Simulation summary

Compound	Case	Functional	Remark	¹⁷O QCC (C_Q) [MHz]
amorphous InGaZnO4	O atom (bonded to 1 In and 3 Zn; 2.83 Å from the defect) at an O vacancy holding one H (charge +1; as H on metal; the missing O was bonded to 3 In; nearest metals In at 2.0 Å, In at 2.1 Å, In at 2.3 Å, Zn at 3.1 Å and In at 3.1 Å)	LAK on r2SCAN geometries	such values missed their lab check; a learned potential made the glass	-1.19